optB88-vdW//rev-vdW-DF2 predicts that O3* → O2* + O* on Cp-precovered Rh(211) (1.7 Cp/nm²) (lateral cell area: 1.78 nm²) (remark: the same calculation in rev-vdW-DF2 missed its lab check on clean surfaces' barriers; the search may have missed a lower arrangement of the layer; no saddle was found on the path) has an energy of the highest point on the proposed path relative to the gas-phase reactant of -3.35 eV.
rev-vdW-DF2 gives the reaction Ni(CH2CHCH2)(Cp)* → Ni(Cp)* + CH2CHCH2* on Ni-terminated δ-Ni2Si(100) (axes b < a < c) precovered with 1.9 CH2CHCH2 per nm² (lateral cell area: 1.05 nm²) (remark: this method missed its lab check on clean surfaces' barriers; the layer rearranges into a higher form than its reference, and a lower one may exist; no saddle was found on the path) an energy of the highest point on the proposed path relative to the gas-phase reactant of -1.42 eV.